{"compound": "ZnInGaO4", "space_group": "R3m", "system": "Se on O's site, ordered model, (1 Ga + 3 Zn)-coordinated O site, neutral, 1e20 defects/cm³", "method": "PBEsol (partly with r²SCAN force constants) + T-matrix and Boltzmann transport", "remark": "the same calculation in r2SCAN missed its lab check; the real, disordered material conducts heat much less well", "average defect scattering rate of 0.5 THz phonons from the force-constant difference alone [ns⁻¹]": 0.0082, "average defect scattering rate of 1.5 THz phonons from the force-constant difference alone [ns⁻¹]": 1.8}
{"compound": "beta-gallia", "space_group": "#12", "system": "C-for-O substitution, threefold (two tetrahedral Ga neighbors) O site, charge -1, 1 unpaired electron, no free-carrier scattering, 1e20 defects/cm³", "method": "PBEsol (partly with r²SCAN force constants) + T-matrix and Boltzmann transport", "remark": "the same calculation in r2SCAN missed its lab check on dopants that give free carriers; the defect's scattering is probably a little low; leaves out scattering by the defect's spin or reorientation", "average defect scattering rate of 1.5 THz phonons from the force-constant difference alone [ns⁻¹]": 0.48, "average defect scattering rate of 2 THz phonons from the force-constant difference alone [ns⁻¹]": 2.2, "average defect scattering rate of 3 THz phonons from the force-constant difference alone [ns⁻¹]": 17, "average defect scattering rate of 4 THz phonons from the force-constant difference alone [ns⁻¹]": 39, "average defect scattering rate of 6 THz phonons from the force-constant difference alone [ns⁻¹]": 37}
{"compound": "4H-silicon carbide", "space_group": "#186", "system": "Ni interstitial defect, 4H polytype, charge +1, 1 unpaired electron, no free-carrier scattering, 1e20 defects/cm³", "method": "PBEsol (partly with r²SCAN force constants) + T-matrix and Boltzmann transport", "remark": "the same calculation in r2SCAN missed its lab check on dopants that give free carriers; the defect's scattering is probably a little low; leaves out scattering by the defect's spin or reorientation; rough, as its electronic state depends on the k-points; sensitive to a small gap between the defect's levels", "average defect scattering rate of 2 THz phonons from the force-constant difference alone [ns⁻¹]": 0.075, "average defect scattering rate of 3 THz phonons from the force-constant difference alone [ns⁻¹]": 0.42, "average defect scattering rate of 4 THz phonons from the force-constant difference alone [ns⁻¹]": 1.5, "average defect scattering rate of 6 THz phonons from the force-constant difference alone [ns⁻¹]": 12, "average defect scattering rate of 8 THz phonons from the force-constant difference alone [ns⁻¹]": 74, "average defect scattering rate of 12 THz phonons from the force-constant difference alone [ns⁻¹]": 110}